Computed values

* V2TiHfN4 (R3m): r²SCAN atomic volume 9.6 Å³ per atom
* Pd7Fe2 (Fmmm): PBEsol compression modulus 196 GPa
* (11-20) AuRbCsCl surface (R3m), 14.4 Å thick film: r²SCAN E_surf 0.21 J m⁻²
* GaAuMg2Se4 (I-42m), neutral vacancy on the Ga sublattice, 32-atom supercell, referenced to the pure elements: SevenNet-0 (machine-learned potential) defect formation energy 1.49 eV
* WZr2Hf3Si6C12 (P31m): PBEsol heat of formation -0.02 eV per atom
* MoScO2 (R-3m): OFR2 density of states N(E) averaged over approximately EF ± 0.2 eV 0.493 states/eV per atom, average electron speed at the Fermi level 4.569 10⁵ m/s
* In5Ag (I4/mcm), Cd at the In position (9-fold site), 1-in-20 replacement: SevenNet-l3i5 (machine-learned potential) ΔE_sub -0.01 eV
* MnGa2S4 (R3m), sheet, 2 layers: rev-vdW-DF2 mean nearest-neighbour (NN) spacing 2.323 Å, height difference Δz between the highest and lowest atoms 21.36 Å, average spacing between neighboring layers 12.17 Å
* Pb2CdTe3 (P-3m1): TASK computed bandgap energy 0.79 eV
* (010) Al3BNP3 surface (Cm), 8.7 Å thick film: r²SCAN+D4 computed minimum direct band gap 1.147 eV
* NiCo2Ta (I-4m2): PBEsol a 3.592 Å, unit-cell edge length c 7.327 Å, density 12.56 g/cm³, mean nearest-neighbour (NN) spacing 2.540 Å, shortest interatomic distance 2.540 Å
* AgPt3O6 (Cmmm): PBEsol (remark: doubtful) density of states N(E) averaged over approximately EF ± 0.4 eV 0.364 states/eV per atom
* Pd7ScSr2P3 (I-4m2), K at the Sr position, 1-in-4 replacement: HSE06 ΔE_sub 2.43 eV
* (100) Cd2Cu9Ca surface (P4/mbm), 8.3 Å thick film: r²SCAN workfunction 4.41 eV
* InAl2P2As (P63mc): r²SCAN atomic volume 23.0 Å³ per atom
* AuGaS2 (Cc), Sn substituting for Ga, 1 in 8: r²SCAN total spin magnetic moment of the cell 1 μB, maximum site-projected spin moment 0.174 μB
* Ga2Fe2S5 (P6_3/mmc), sheet, number of layers: 2: LDA (remark: not the ground state) workfunction 4.30 eV
* RbMn4CrS8 (Cm): PBEsol magnetization M 0.85 Bohr magnetons per atom
* (010) CoFeSi surface (Pnma), 7.4 Å thick film: PBEsol density of states N(E) averaged over approximately EF ± 0.2 eV 0.830 states/eV per atom, DOS spin polarization near EF -29.16 %, maximum site-projected spin moment 2.407 μB
* Ta2Hf3S3Se7 (P3m1), Cl at the Se position (site 4 of 7), 1-in-21 replacement: rVV10 ΔE_sub -0.80 eV
* (110) AlLuSi surface (Cmcm), 14.7 Å thick film: HISS+SOC density of states N(E) averaged over approximately EF ± 0.2 eV 0.318 states/eV per atom
* MoNb (Fd-3m): PET-OMat-S (machine-learned potential) (remark: without LO-TO splitting) top zone-centre optical mode 249 cm^-1
* (001) Ga3ZnLa surface (P2_1/m), 5.7 Å thick film: r²SCAN density of states N(E) averaged over approximately EF ± 0.2 eV 0.313 states/eV per atom
* Sn3Ti2S4Se6 (Cm): r²SCAN-L (remark: doubtful) hole effective mass mh* harmonically averaged over directions 0.421 m_e